Computed values

compound	system	method	remark	result
a free-standing (111) film of 6 cation layers cut from monoclinic (P21/c) Hf0.5Zr0.5O2	Hf and Zr in alternate planes, bare, doped with 1 Ge for Hf per 49 Å² cell, dopants in the second cation layer	PBEsol on r²SCAN+rVV10 geometries	not checked against measurements	solution energy (taking up rutile GeO2 and giving off monoclinic HfO2) 0.635 eV per Ge; change on doping in the vacuum-level step (face near the dopants minus far face) 0.12 eV
amorphous In-Ga mixed oxide with a molar In-to-Ga ratio of 1:5	O atom (bonded to 1 In and 2 Ga; 2.86 Å from the defect) at an O vacancy (charge 0; the missing O was bonded to 4 Ga; nearest metals Ga at 1.5 Å, Ga at 2.0 Å, Ga at 2.3 Å, Ga at 2.4 Å and Ga at 3.3 Å)	r²SCAN	not checked against measurements; a learned potential made the glass; with the core hole its sign may differ	initial-state O 1s binding-energy shift (relative to its element's mean in the defect-free film) 0.28 eV; initial-state O 1s binding-energy shift (relative to the same atom without the defect) -0.05 eV
SrO-terminated tetragonal SrTiO3 (001), originally clean, after adsorbing 5.0 HF per square nanometre	1.21 nm² cell	r²SCAN+rVV10	a rebuilt layer, which a real surface needn't reach	mean Bader charge before the modification (lifted surface Sr bonded to 4 F of the added atoms) 1.61 e; mean Bader charge after the modification (lifted surface Sr bonded to 4 F of the added atoms) 1.72 e
gas-phase protolysis MoCp2Cl2 + HCl → MoCpCl3 + CpH	-	ωB97M-V//ωB97X-D3(BJ)	this method missed its lab check on activation energies; part of the path wasn't followed, so the barrier may be higher	activation enthalpy at 298 K (from separated reactants, triplet path) 123.9 kJ/mol
amorphous In-Ga mixed oxide with a molar In-to-Ga ratio of 1:1	Ga atom (neighbours O at 1.83, 1.86, 1.86 and 1.89 Å; nearest metal Ga at 3.16 Å; 3.61 Å from the defect) at interstitial H (charge +1; as a hydroxyl; nearest metals Ga at 2.5 Å, In at 2.7 Å, In at 2.7 Å, Ga at 2.8 Å and In at 3.1 Å)	LAK ΔSCF on r²SCAN geometries	not checked against measurements; a learned potential made the glass; without the cell's charged background, about 0.2 eV higher per unit of positive charge	core-level Ga 2p binding-energy shift (relative to its element's mean in the defect-free film) 0.22 eV
Si3H8* → SiH3SiH2SiH2* + H* on the Si-terminated NiSi2(111) surface with 1.7 PF3/nm² preadsorbed	1.15 nm² cell	RPBE//rev-vdW-DF2	not checked against measurements; an adsorbed state may be short-lived	reaction energy (each species adsorbed separately) -0.88 eV
dissociation of adsorbed CH3OH into CH2OH* and H* on Rh(211) bearing 1.7 hexafluoroacetylacetonate per nm²	1.78 nm² cell, hfac: hexafluoroacetylacetonate	r²SCAN+rVV10//rev-vdW-DF2	not checked against measurements; the layer has a lower arrangement that the search missed; the search may have missed a lower arrangement of the layer; the slab's lower magnetic state isn't used	reaction energy (each species adsorbed separately) -0.12 eV
gaseous Cu(acac)(C2Me2)	name: (acetylacetonato)(2-butyne)copper	ωB97X-D3(BJ)	-	zero-point energy 5.441 eV